Computed values

According to r2SCAN+rVV10//rev-vdW-DF2, H₂ adsorbed on Mo(110) with an O precoverage of 10.7 nm⁻² (cell cross-section 1.12 nm^2) (remark: the same calculation in rev-vdW-DF2 missed its lab check on clean surfaces; it may split as it lands; the layer has a lower arrangement that the search missed) has a change in adsorption energy from the clean surface (positive if weaker) of 0.13 eV.